First-principles data

With HSE06 hybrid DFT, we obtain for orthorhombic Li2FeBr4 (space group #65) a calculated VBM–CBM gap of 3.86 eV.

Calculations on BiRhS (space group P213) with GW (G0W0 from r2SCAN) yield a calculated VBM–CBM gap of 0.76 eV.

With HSE06 hybrid DFT, we obtain for triclinic FeMo2O8(O2) (space group #2) a calculated VBM–CBM gap of 2.61 eV.

With an optimally tuned hybrid with spin-orbit coupling, we obtain for spinel Sn3N4 (space group Fd-3m) (on the r2SCAN structure) a calculated VBM–CBM gap of 1.56 eV. In the lab, it shows a band gap of 1.55 eV (γ, spinel).

With HSE06 hybrid DFT, we obtain for monoclinic Li2MnCr3O8 (space group #12) a calculated VBM–CBM gap of 0.79 eV.

Calculations on monoclinic Na5PoO6 (space group #12) with HSE06 hybrid DFT yield a calculated VBM–CBM gap of 0.29 eV.

With G0W0 from r2SCAN, we obtain for tetragonal iron trigallide (space group #136) (geometry optimized with r2SCAN) a calculated VBM–CBM gap of 0.65 eV.

Calculations on pyrochlore Y2Ti2O7 (space group Fd-3m) (on the r2SCAN structure) with G0W0 from r2SCAN, plus r2SCAN's shift by spin-orbit coupling yield a calculated VBM–CBM gap of 4.59 eV.

With G0W0 from r2SCAN, we obtain for chalcopyrite copper indium disulfide (space group #122) (geometry optimized with r2SCAN) a calculated VBM–CBM gap of 1.00 eV. Experiment gives CuInS2 (I-42d) a band gap of 1.55 eV (chalcopyrite).

Calculations on cubic V4SiSe8 (space group #216) with HSE06 hybrid DFT yield a calculated VBM–CBM gap of 0.92 eV.

With HSE06 hybrid DFT, we obtain for orthorhombic Ra2DyCu2CoO7 (space group #47) (remark: 4f levels left out) a calculated VBM–CBM gap of 1.69 eV.

With GW (G0W0 from r2SCAN), we obtain for monoclinic AgBiO2 (space group #11) a calculated VBM–CBM gap of 2.41 eV.

Calculations on triclinic AuPS4 (space group #2) with GW (G0W0 from r2SCAN) yield a calculated VBM–CBM gap of 2.30 eV.

Calculations on rhombohedral LiSc3Cl8 (space group #166) with HSE06 hybrid DFT yield a calculated VBM–CBM gap of 0.50 eV.

Calculations on shcherbinaite (divanadium pentoxide) (geometry optimized at the r²SCAN+rVV10 level) with G0W0 from HSE06 yield a calculated VBM–CBM gap of 3.55 eV. Measurements on it find a band gap of 2.2 eV (indirect).

With GW (G0W0 from HSE06), we obtain for CuIn3As2Te2 (space group P-4m2) a calculated VBM–CBM gap of 0.64 eV.